Ti3Co2Al [#123] / r²SCAN / density of states within about 0.2 eV of the Fermi energy 0.690 states/eV per atom / electron spin polarization in an energy window around EF 18.34 % / max. atomic spin moment ms 1.074 μB
Ru2CoCuAl4, film with its surfaces parallel to the (110) planes, t ≈ 8 Å, outermost Al atoms replaced with Ir / r²SCAN / density of states within about 0.2 eV of the Fermi energy 0.618 states/eV per atom / electron spin polarization in an energy window around EF -8.75 % / max. atomic spin moment ms 1.950 μB
V5Mo [#12] / optB86b-vdW / density of states within about 0.2 eV of the Fermi energy 1.462 states/eV per atom
Sc2W2C3 [#12] / r²SCAN+SOC / density of states within about 0.2 eV of the Fermi energy 0.305 states/eV per atom
Ca4Sn2N [#141], (001) face, 14.3 Å thin film / GGA-PBEsol / density of states within about 0.2 eV of the Fermi energy 0.705 states/eV per atom
CoNiCu2 [#160], (11-20) face, 7.4 Å thin film / HSE / density of states within about 0.2 eV of the Fermi energy 0.225 states/eV per atom / electron spin polarization in an energy window around EF 18.90 % / max. atomic spin moment ms 2.283 μB
Mg4SnSb [#123], (101) face, 3.9 Å thin film / HSE / density of states within about 0.2 eV of the Fermi energy 0.402 states/eV per atom
α-CTa2 [P-3m1] / r²SCAN / density of states within about 0.2 eV of the Fermi energy 0.225 states/eV per atom / average Fermi velocity 5.003 10⁵ m/s
HfZrGa2 [#119], (100) face, 9.6 Å thin film / GGA-PBEsol / density of states within about 0.2 eV of the Fermi energy 0.850 states/eV per atom
NbTi2C3 [P-3m1], (11-20) surface, 9.2 Å film / HSE / density of states within about 0.2 eV of the Fermi energy 0.256 states/eV per atom
TaIr2Ga, (100) film, about 8 Å thick ({110} on the underlying tetragonal axes), with Si for the outermost Ga / r²SCAN (remark: doubtful) / density of states within about 0.2 eV of the Fermi energy 0.590 states/eV per atom
SrAl2H2 [P-3m1], (11-20) surface, 6.8 Å film / vdW-DF-C09 / density of states within about 0.2 eV of the Fermi energy 0.515 states/eV per atom
MgLa2Co2 [C2/m], (100) surface, 8.7 Å film / GGA-PBEsol / density of states within about 0.2 eV of the Fermi energy 0.821 states/eV per atom
Hf3Se2 [#139], nanosheet, 1 monolayer / rVV10 (remark: doubtful: the average over energy may be far from the value at the Fermi level itself, and can even change the other way) / density of states within about 0.2 eV of the Fermi energy 0.297 states/eV per atom
Sr8RhAu2 [#12], (010) face, 9.6 Å thin film / r²SCAN+SOC / density of states within about 0.2 eV of the Fermi energy 0.580 states/eV per atom
Ca3Mg3In2Ga, film with its surfaces parallel to the (10-10) planes, ca. 14 Å thick, in the ordered crystal's own setting, outermost Ca sites occupied by Li / GGA-PBEsol (remark: doubtful) / density of states within about 0.2 eV of the Fermi energy 0.482 states/eV per atom
FeCoGa [I4mm], (100) surface, 7.1 Å film / BEEF-vdW / density of states within about 0.2 eV of the Fermi energy 0.928 states/eV per atom / electron spin polarization in an energy window around EF -59.90 % / max. atomic spin moment ms 2.720 μB
LaAlSi2 [#164], (11-20) face, 6.2 Å thin film / r²SCAN+SOC (remark: doubtful) / density of states within about 0.2 eV of the Fermi energy 0.272 states/eV per atom
Zr8Au [I4/mmm], (101) surface, 11.6 Å film / mBEEF / density of states within about 0.2 eV of the Fermi energy 1.277 states/eV per atom
Sc3Ta2NbC6, film with its surfaces parallel to the (010) planes, film thickness ca. 14 Å, Miller–Bravais indices {11-20} in the hexagonal parent, Zr substitution at the outermost Sc positions / HSE / density of states within about 0.2 eV of the Fermi energy 0.192 states/eV per atom
Rh3BSn [#140] / r²SCAN / density of states within about 0.2 eV of the Fermi energy 0.364 states/eV per atom
YScGe2 [#26] / GGA-PBEsol / density of states within about 0.2 eV of the Fermi energy 0.479 states/eV per atom / GH 62.85 GPa / VRH-averaged elastic modulus E 153.6 GPa / Voigt-Reuss-Hill Poisson ratio ν_VRH 0.222 / longitudinal wave speed cL in a polycrystal 5.559 km/s / vt (polycrystal) 3.323 km/s
MgScAu2 [#194], (11-20) face, 11.3 Å thin film / GGA-PBEsol / density of states within about 0.2 eV of the Fermi energy 0.786 states/eV per atom
CaTiSb2 [#160] / MGGAC / density of states within about 0.2 eV of the Fermi energy 0.347 states/eV per atom / average Fermi velocity 3.855 10⁵ m/s